Computed values

alpha-aluminum oxide, vacancy–Hf complex (V(O)–Hf(Al)), ground-state configuration in each charge state | HSE06 (remark: the supercell may bias an open shell's anisotropy; not checked against measurements) | Fermi level above EV at which the stable charge state changes between +1 and 0, for a hydrostatic volume change of -1.5% 5.499 eV | Fermi level above EV at which the stable charge state changes between +1 and 0, for a hydrostatic volume change of +1.5% 5.446 eV | thermodynamic transition level ε(+1/0) relative to the valence band maximum under -2% biaxial strain in the (001) plane 5.384 eV | thermodynamic transition level ε(+1/0) relative to the valence band maximum under +2% biaxial strain in the (001) plane 5.315 eV | Fermi level above EV at which the stable charge state changes between +1 and 0, for the lowest-energy defect orientation at -1% strain under uniaxial stress along [100] 5.427 eV | Fermi level above EV at which the stable charge state changes between +1 and 0, for the lowest-energy defect orientation at +1% strain under uniaxial stress along [100] 5.427 eV
GaN (gallium nitride), vacancy–Ca complex (V(N)–Ca(Ga)), ground-state configuration in each charge state | HSE06 (remark: not checked against measurements) | Fermi level above EV at which the stable charge state changes between +1 and 0, for a hydrostatic volume change of -1.5% 0.797 eV | Fermi level above EV at which the stable charge state changes between +1 and 0, for a hydrostatic volume change of +1.5% 0.958 eV | thermodynamic transition level ε(+1/0) relative to the valence band maximum under -2% biaxial strain in the (001) plane 0.671 eV | thermodynamic transition level ε(+1/0) relative to the valence band maximum under +2% biaxial strain in the (001) plane 0.944 eV | Fermi level above EV at which the stable charge state changes between +1 and 0, for the lowest-energy defect orientation at -1% strain under uniaxial stress along [100] 0.787 eV | Fermi level above EV at which the stable charge state changes between +1 and 0, for the lowest-energy defect orientation at +1% strain under uniaxial stress along [100] 0.868 eV
GaAs (gallium arsenide), H–Se complex (H(i)–Se(As)), ground-state configuration in each charge state | HSE06 (remark: the pair may not be bound) | Fermi level above EV at which the stable charge state changes between +2 and 0, for a hydrostatic volume change of -1.5% 0.304 eV | Fermi level above EV at which the stable charge state changes between +2 and 0, for a hydrostatic volume change of +1.5% 0.378 eV | (+2/0) transition level above the valence band maximum under -2% biaxial (001) in-plane strain, for the lowest-energy orientation 0.211 eV | (+2/0) transition level above the valence band maximum under +2% biaxial (001) in-plane strain, for the lowest-energy orientation 0.266 eV | Fermi level above EV at which the stable charge state changes between +2 and 0, for the lowest-energy defect orientation at -1% strain under uniaxial stress along [110] 0.273 eV | Fermi level above EV at which the stable charge state changes between +2 and 0, for the lowest-energy defect orientation at +1% strain under uniaxial stress along [110] 0.327 eV
α-quartz silica (P3221, No. 154), N–C complex (N(O)–C(O)), ground-state configuration in each charge state | HSE06 (remark: the supercell may bias an open shell's anisotropy; depends on the cell's size; not checked against measurements) | Fermi level above EV at which the stable charge state changes between +1 and 0, for a hydrostatic volume change of -1.5% 3.444 eV | Fermi level above EV at which the stable charge state changes between +1 and 0, for a hydrostatic volume change of +1.5% 3.396 eV | thermodynamic transition level ε(+1/0) relative to the valence band maximum under -2% biaxial strain in the (001) plane 3.498 eV | thermodynamic transition level ε(+1/0) relative to the valence band maximum under +2% biaxial strain in the (001) plane 3.357 eV | Fermi level above EV at which the stable charge state changes between +1 and 0, for the lowest-energy defect orientation at -1% strain under uniaxial stress along [100] 3.435 eV | Fermi level above EV at which the stable charge state changes between +1 and 0, for the lowest-energy defect orientation at +1% strain under uniaxial stress along [100] 3.386 eV
monoclinic hafnia, Nb–La complex (Nb(Hf)–La(Hf)), ground-state configuration in each charge state | HSE06 (remark: the supercell may bias an open shell's anisotropy; not checked against measurements) | Fermi level above EV at which the stable charge state changes between +1 and 0, for a hydrostatic volume change of -1.5% 0.616 eV | Fermi level above EV at which the stable charge state changes between +1 and 0, for a hydrostatic volume change of +1.5% 0.638 eV | thermodynamic transition level ε(+1/0) relative to the valence band maximum under -2% biaxial strain in the (001) plane 0.720 eV | thermodynamic transition level ε(+1/0) relative to the valence band maximum under +2% biaxial strain in the (001) plane 0.549 eV | (+1/0) charge transition level above the VBM at -1% strain under uniaxial stress along [100] 0.682 eV | (+1/0) charge transition level above the VBM at +1% strain under uniaxial stress along [100] 0.550 eV